Simulation summary

formula; symmetry; case; theory; remark; result; measured
In5AlAs6; Pm; neutral arsenic vacancy defect (site 3 of 6), 24-atom cell, from the pure elements; r2SCAN+D3(BJ)-ATM; doubtful: it includes the strain energy of another functional's geometry; formation energy E_f 2.85 eV; -
HfSi2C3; Imm2; (100) surface, 6.4 Å film; HISS; -; VBM depth below vacuum 4.98 eV; -
Zr4GaC2; Cmcm; neutral gallium vacancy defect, 42-atom cell; r2SCAN; -; density of electronic states g(E) within roughly 0.4 eV on either side of the Fermi level 0.531 states/eV per atom; -
SrCu2SiS4; I-42m; -; PBEsol; -; lowest ω_opt(Γ) (< 0 if imaginary) 60.70 cm^-1; -
NbPt3; Pmmn; Au substituting for Pt (site 2 of 2), 1 in 24; LDA; -; density of electronic states g(E) within roughly 0.4 eV on either side of the Fermi level 0.585 states/eV per atom; -
skutterudite CeRu4P12; -; -; PBEsol; -; cell length a 8.007 angstrom; a = 8.038 Å (filled skutterudite)
La6BiSbO6; Cm; -; r2SCAN; doubtful; directionally averaged hole effective mass (harmonic mean) 0.351 m0; -
MgZnO2 (100) surface; Pna21; 8.5 Å film; r2SCAN; -; surface energy σ 1.30 J m⁻²; -
Ti4RhCo; P4/mmm; -; optPBE-vdW; doubtful: the run may have ended in a false, metastable or unconverged electronic or spin state; largest local spin magnetic moment μ_spin 0.001 μB; -
SrS2O6; -; sulfur-site chlorine in a sheet, 7.14% Cl; HSE06; -; "calculated largest eigenvalue gap in the neighborhood of the Fermi level 2.637 eV; calculated occupied-unoccupied gap 2.637 eV; total spin moment m_s of the cell 1 μB; largest local spin magnetic moment μ_spin 0.139 μB"; -
WMoS4; Cmm2; two-dimensional crystal, 1 layer; optB88-vdW; -; electron affinity 4.31 eV; -
ZnIn2S4; -; indium-site mercury (4-fold site) in a sheet, 1 in 8; HSE06; doubtful: a missing or small moment may come from starting with too little spin, or none; "calculated largest eigenvalue gap in the neighborhood of the Fermi level 1.712 eV; total spin moment m_s of the cell 0.000 μB; largest local spin magnetic moment μ_spin 0.000 μB"; -
TaW4Si10; I4/mmm; tungsten-site rhenium (site 1 of 2), 25% Re; TM; -; density of electronic states g(E) within roughly 0.4 eV on either side of the Fermi level 0.226 states/eV per atom; -
Nb2Pt (101) surface; I4/mcm; 8.0 Å film; PBEsol; -; density of electronic states g(E) within roughly 0.2 eV on either side of the Fermi level 0.994 states/eV per atom; -
AuSnSbTe3 (010) surface; P21/m; 8.6 Å film; HSE06; doubtful: it includes the strain energy of another functional's geometry; surface energy σ 0.13 J m⁻²; -
CrGe2F6; P-1; -; r2SCAN+rVV10; -; V/N 15.5 Å³ per atom; -